Computed values

ordered InAs0.5Sb0.5 (R-3m); PET-OMAD-S (machine-learned potential); stiffness matrix element C44: 34.10 GPa; Poisson's ratio (Hill): 0.336; longitudinal wave speed c_L in a polycrystal: 3.472 km/s; transverse acoustic velocity v_T in polycrystalline form: 1.724 km/s; elastic-constant Debye temperature T_D: 197.1 K
ScAu4Sn (P6/mmm); PET-OMat-S (machine-learned potential); stiffness matrix element C44: 7.74 GPa; Poisson's ratio (Hill): 0.461; longitudinal wave speed c_L in a polycrystal: 2.789 km/s; transverse acoustic velocity v_T in polycrystalline form: 0.752 km/s; elastic-constant Debye temperature T_D: 94.13 K